{"compound": "InGaZnO4", "space_group": "P2/m", "system": "Li on Zn's site next to Sn on In's site, with its cations ordered, in its lowest form at each charge", "method": "HSEsol", "remark": "the pair may not be bound; the supercell may bias an open shell's anisotropy; not checked against measurements", "sensitivity of the defect formation energy to biaxial tensile strain in the (001) plane, charge state +2, electron chemical potential at the VBM [meV/%]": 154, "formation energy strain slope, uniaxial tension ∥ [100], q = +2, E_F − E_VBM = 0 [meV/%]": 24}
{"compound": "monoclinic HfO2", "space_group": "P21/c", "system": "Os on Hf's site, in its lowest form at each charge", "method": "HSE06", "remark": "the supercell may bias an open shell's anisotropy; not checked against measurements", "dE_f/dε for biaxial strain in the (001) plane, tension positive, q = 0 [meV/%]": 93, "strain derivative of the defect formation energy under uniaxial tension along [100], charge state 0 [meV/%]": 6}
{"compound": "sapphire (Al2O3)", "system": "Be_Al defect, lowest-energy configuration for each charge state", "method": "DD-r2SCAN", "remark": "the supercell may bias an open shell's anisotropy; not checked against measurements", "sensitivity of the defect formation energy to biaxial tensile strain in the (001) plane, charge state +1, electron chemical potential at the VBM [meV/%]": 111, "minimum ∂E_form/∂ε over orientations, uniaxial tension along [100] with lateral relaxation, charge state +1, Fermi level at E_v [meV/%]": 33, "maximum strain derivative of the defect formation energy over orientations, uniaxial tension along [100], charge state +1, Fermi level at the VBM [meV/%]": 43}